Simulation summary

Within r2SCAN+rVV10, the reaction [C6H18NSi2]* + MoO2Cl2 → Cl* + [C6H18NSi2]MoO2Cl* at a full inhibitor layer of hexamethyldisilazane (bound by SiMe3(NHSiMe3) → Si2C6H18N* + ½ H2; 1.7 per nm²) on bare TiN(100) (1.78 nm² cell) (remark: not checked against measurements; a lower path may exist; its electronic state is in doubt; the top may be a constrained point on the way into the layer) is found to have an E_TS relative to the separated reactants of -0.54 eV.
Within DFT (PBEsol), Ge-doped polar orthorhombic ZrO2 (Pca2₁) with Ge on 6.25% of cation sites ((001) film, -3% biaxial strain, Zr30Ge2O64 SQS cell, homogeneous polarization switching via the tetragonal phase) (remark: not checked against measurements) is found to have an energy barrier to polarisation reversal, ΔE_b of 41.7 meV per formula unit, an energy difference between the reversed and initial states at fixed dopant positions of 9.4 meV per formula unit and a spontaneous polarisation along c, taken as half the switched charge of 57.2 μC/cm2.
Ge_Al at the 180° (10-10) domain wall in wurtzite AlN (zigzag inversion domain boundary (IDB*), charge state q = +1, one defect per 93 Å² of wall, planar wall motion) was studied in HSE06 on r2SCAN+rVV10 geometries (remark: not checked against measurements), where its clean-wall barrier for an equal wall area equals 3.071 eV.
Within scalar-relativistic r2SCAN, a single gas-phase pair of neutral I and Cs atoms (lowest electronic state found, unrestricted calculation) is found to have a spin-squared expectation value ⟨S²⟩ at 1.4 Å of 2.01, a spin-squared expectation value ⟨S²⟩ at 1.5 Å of 2.00, a spin-squared expectation value ⟨S²⟩ at 1.6 Å of 2.00, a spin-squared expectation value ⟨S²⟩ at 1.8 Å of 2.00, a spin-squared expectation value ⟨S²⟩ at 2 Å of 0.00 and a spin-squared expectation value ⟨S²⟩ at 2.2 Å of 0.00.